{"formula": "gaseous S(OH)2", "case": "name: dihydroxosulfur", "xc": "B2GP-PLYP-D3(BJ)//ωB97X-D3(BJ)", "remark": "not checked against measurements; the ion is at best metastable", "EA_ad [eV]": 0.11, "VDE of the anion [eV]": 2.41}
{"formula": "gaseous Hf(MeCp)(NMe2)3", "case": "name: tris(dimethylamido)(methylcyclopentadienyl)hafnium", "xc": "B2GP-PLYP-D3(BJ)//ωB97X-D3(BJ)", "remark": "not checked against measurements", "IP_vert [eV]": 7.12, "adiabatic ionization potential [eV]": 6.66}
{"formula": "HF-adsorbed hydroxylated anatase TiO2 (001) surface, 4.7 terminal OH groups/nm²", "case": "molecularly adsorbed at 0.78 per nm²", "xc": "RPA+rSE@PBEsol//r2SCAN+rVV10", "remark": "not checked against measurements; the real surface's reconstruction is left out; at best metastable, as a reacted form is lower in r2SCAN+rVV10", "energy of adsorption, negative when adsorption is favorable [eV]": -0.61}
{"formula": "one Ni atom on free-standing graphene with a single C vacancy, at 2% biaxial tension", "case": "where it lands", "xc": "r2SCAN+rVV10", "remark": "this method missed its lab check", "d_⊥ from the sheet mid-plane [Å]": 0.91}